Q: What does HSE06 give for a (11-20)-oriented surface of InAl<sub>3</sub>P<sub>3</sub>Sb [R3m, rhombohedral] (film thickness 8.1 Å)?
A: The computed energy band gap is 1.62 eV.

Task: estimate the SG4 result for a (100) surface slab of Sc<sub>5</sub>SiSe<sub>4</sub> (approximately 9 Å thick, {310} in cubic notation, with tellurium replacing the outermost selenium).
Answer: computed energy band gap 0.00 eV

Task: estimate the r²SCAN+rVV10 result for a (110)-oriented surface of LaZrPd<sub>2</sub> [P4/mmm, tetragonal] (film thickness 9.5 Å).
Answer: computed energy band gap 0.00 eV

Q: What does HSEsol give for a (100)-oriented surface of MgCdZn<sub>2</sub>O<sub>4</sub> [I-4m2, tetragonal] (film thickness 11.1 Å)?
A: The computed energy band gap is 1.96 eV.

Q: What does vdW-DF3-opt2 give for Pd<sub>3</sub>Cu<sub>2</sub> [I4/mmm, tetragonal]?
A: The computed energy band gap is 0.00 eV.

Q: What does sX-LDA give for a (110)-oriented surface of LiTlSe<sub>2</sub> [I-42d, tetragonal] (film thickness 6.3 Å)?
A: The computed energy band gap is 1.78 eV.

Task: estimate the HSE12s result for a (11-20)-oriented surface of KCuTe [P6<sub>3</sub>/mmc, hexagonal] (film thickness 6.6 Å).
Answer: computed energy band gap 2.62 eV

Q: What does PBEsol give for Rb<sub>2</sub>PBr<sub>5</sub> [I4mm, tetragonal]?
A: The computed energy band gap is 2.23 eV.

Q: What does r²SCAN+rVV10 give for Ca<sub>6</sub>ZnAl [I4/mmm, tetragonal]?
A: The computed energy band gap is 0.00 eV.

Task: estimate the HISS result for the (010) surface of LiSnBr3 [P21/m] (6.5 Å film).
Answer: computed energy band gap 3.23 eV

Task: estimate the r2SCAN result for KAg<sub>2</sub>VO<sub>4</sub> [I-42m, tetragonal].
Answer: computed energy band gap 1.55 eV

Task: estimate the LDA result for In<sub>5</sub>Sn [R32, rhombohedral].
Answer: computed energy band gap 0.00 eV

Task: estimate the HSE06 result for a (100)-oriented surface of K<sub>3</sub>InBr<sub>4</sub> [I4/mmm, tetragonal] (film thickness 6.5 Å).
Answer: computed energy band gap 3.91 eV

Q: What does HISS give for the (11-20) surface of MgZrO3 [R-3] (5.3 Å film)?
A: The computed energy band gap is 6.38 eV.

Q: What does HSE06 give for Cs<sub>2</sub>Tl<sub>3</sub>Br<sub>5</sub> [C2/m, monoclinic]?
A: The computed energy band gap is 3.79 eV.

Q: What does r²SCANh give for Rb<sub>2</sub>K<sub>2</sub>HClBr<sub>2</sub> [P2/m, monoclinic]?
A: The computed energy band gap is 4.64 eV.

Task: estimate the HSE06 result for AlIn<sub>3</sub>N<sub>3</sub>As [Pm, monoclinic].
Answer: computed energy band gap 0.00 eV

Q: What does PBEsol+SOC give for a (001) surface slab of Ru<sub>2</sub>Co<sub>3</sub> (around 13 Å thick, {110} surface in the parent cubic setting)?
A: The computed energy band gap is 0.00 eV.

Q: What does evGW0@PBEsol give for Zn<sub>5</sub>Te<sub>3</sub>Se<sub>2</sub> [C2, monoclinic]?
A: The computed energy band gap is 2.35 eV.

Task: estimate the HISS+SOC result for a (11-20)-oriented surface of Ba<sub>2</sub>Zn<sub>2</sub>O<sub>2</sub>SeTe [P3m1, trigonal] (film thickness 10.5 Å).
Answer: computed energy band gap 3.00 eV

Q: What does MGGAC give for YScRu3Ni [R3m]?
A: The computed energy band gap is 0.00 eV.

Q: What does HSE06 give for a (10-10)-oriented surface of La<sub>6</sub>ZnBi<sub>2</sub> [P-62m, hexagonal] (film thickness 7.5 Å)?
A: The computed energy band gap is 0.00 eV.

Q: What does HSE03 give for a (100)-oriented surface of RaMnSbF [P4/nmm, tetragonal] (film thickness 4.5 Å) (remark: not the ground state)?
A: The computed energy band gap is 0.00 eV.

Task: estimate the HSE06 result for a (11-20)-oriented surface of Ir<sub>2</sub>RhCo<sub>3</sub> [P3m1, trigonal] (film thickness 5.3 Å).
Answer: computed energy band gap 0.00 eV

Task: estimate the r²SCAN+D3(BJ) result for WSTe [Pmma, orthorhombic].
Answer: computed energy band gap 0.84 eV

Task: estimate the mBEEF result for Mo<sub>4</sub>Se<sub>7</sub>S [R3m, rhombohedral].
Answer: computed energy band gap 1.20 eV

Q: What does HSE06 give for Mn<sub>3</sub>Ir<sub>3</sub>Co<sub>3</sub>Pb<sub>2</sub>Si [Imm2, orthorhombic]?
A: The computed energy band gap is 0.00 eV.

Q: What does r²SCAN+rVV10 give for CaNiSi<sub>2</sub> [P6<sub>3</sub>/mmc, hexagonal]?
A: The computed energy band gap is 0.00 eV.

Task: estimate the HSE06+D3 result for a sheet of ZrPtSSe3 [Pm] (2 layers).
Answer: computed energy band gap 1.11 eV

Task: estimate the r²SCAN+D3(BJ) result for a (10-10)-oriented surface of In<sub>3</sub>Se [R-3m, rhombohedral] (film thickness 4.5 Å).
Answer: computed energy band gap 0.00 eV

Q: What does PBEsol give for Ir4Co [I4/m]?
A: The computed energy band gap is 0.00 eV.

Q: What does optPBE-vdW give for the (100) surface of BaCuAs [I41md] (4.4 Å film) (remark: doubtful: the gap is so narrow that the bands may be crossed or inverted)?
A: The computed energy band gap is 0.12 eV.